DFT results

HSE predicts that Co2Cs2O5 [R-3m, #166] has a net magnetic moment μ of 0.00 μB per atom. r²SCAN predicts that BeRh2Zr [Fm-3m, #225] has a net magnetic moment μ of 0.00 μB per atom. GGA-PBE predicts that TaVTe [P4/nmm] has a net magnetic moment μ of 0.00 μB per atom. r²SCAN predicts that RhUGe [Pnma, #62] has a net magnetic moment μ of 0.00 μB per atom. When it is measured, the saturation moment per atom is 0.13 μB. r²SCAN predicts that Al4MoMg [F-43m, #216] has a net magnetic moment μ of 0.00 μB per atom. r²SCAN gives Gd6SnSb [Fm-3m] a net magnetic moment μ of 6.06 μB per atom. r²SCAN gives ThAl3 [P63/mmc] a net magnetic moment μ of 0.00 μB per atom. r²SCAN predicts that BaFe4S7 [P1] has a net magnetic moment μ of 0.00 μB per atom. r2SCAN+rVV10 gives Rb2Te5 [C2/m, #12] a net magnetic moment μ of 0.00 μB per atom. HSE predicts that SnZnP2 [Pmc21, #26] has a net magnetic moment μ of 0.00 μB per atom. r2SCAN+rVV10 predicts that Na3RhTe6 [R-3c] has a net magnetic moment μ of 0.00 μB per atom. r²SCAN predicts that ScAsO4 [Cmcm] has a net magnetic moment μ of 0.00 μB per atom. r²SCAN gives ordered Ga0.5Al1.5O3 [R-3, #148] a net magnetic moment μ of 0.00 μB per atom. r2SCAN+rVV10 predicts that IrTlSe2 [R-3m, #166] has a net magnetic moment μ of 0.00 μB per atom. r²SCAN predicts that Co2GeSe3 [P21] has a net magnetic moment μ of 0.00 μB per atom. r²SCAN gives NbRaO3 [P63/mmc, #194] a net magnetic moment μ of 0.00 μB per atom.